DFT results

DFT (r2SCAN) gives SnIn$_2$S [I-42d, No. 122] a lowest ω$_{opt}$(Γ) (< 0 if imaginary) of 42.50 1/cm. DFT (r2SCAN) gives β-PbO2 [P42/mnm] (+1.5% uniaxial strain along [100], other dimensions held) a lowest ω$_{opt}$(Γ) (< 0 if imaginary) of 63.01 1/cm.